Calculated properties

1. the reaction MoO2(CH3)Cl* + H* → MoO2Cl* + CH4* on Mo(321): optB88-vdW//rev-vdW-DF2 (remark: the same calculation in rev-vdW-DF2 missed its lab check; the saddle is only one stage's, and another may be higher; DFT didn't follow the whole path) transition-state energy relative to the separately adsorbed reactants 1.29 eV
2. the reaction Ru(tmm)(CO)3* + O* → Ru(CO)3* + CH2C(CH2)CH2O* on Ru(10-15), tmm: trimethylenemethane: optB88-vdW//rev-vdW-DF2 (remark: the same calculation in rev-vdW-DF2 missed its lab check; the saddle is only one stage's, and another may be higher; a much lower path may exist; DFT didn't follow the whole path) transition-state energy relative to the separately adsorbed reactants 2.90 eV